Calculations on Mn5HgS4Se2 (P3m1) with HSE06 yield a net spin moment of 2.08 μ_B/atom.

Calculations on CoPtCu5 (Cm) (+2% biaxial strain in the (001) plane, other dimensions held) with PET-OMat-S (machine-learned potential) yield a strain energy of 10.25 meV atom⁻¹ and a direction-averaged in-plane stress σ_ip (positive for tension) of 6.315 GPa.